Task: estimate the r2SCAN+rVV10 result for the reaction BH3(g) → BH2* + H* (dissociative adsorption) at the two atoms of one dimer (bare Ge and bare Ge) on clean germanium (001) surface with a 2×1 reconstruction (2.56 nm² supercell).
Answer: B-Ge distance at the transition state (a bond that the reaction forms) 2.02 Å, H-Ge distance at the transition state (a bond that the reaction forms) 1.58 Å, B-H distance at the transition state (a bond that the reaction breaks) 1.94 Å and lower bound on the transition state's imaginary frequency 353 cm-1

Q: What does r2SCAN+rVV10 give for the reaction BH3(g) → BH2* + H* (dissociative adsorption) at two bonded surface atoms (bare Ge and bare Ge) on otherwise H-covered Si(110) (1.25 nm² cell)?
A: The B-Ge distance at the transition state (a bond that the reaction forms) is 2.05 Å, the H-Ge distance at the transition state (a bond that the reaction forms) is 1.60 Å, the B-H distance at the transition state (a bond that the reaction breaks) is 1.78 Å and the lower bound on the transition state's imaginary frequency is 429 cm-1.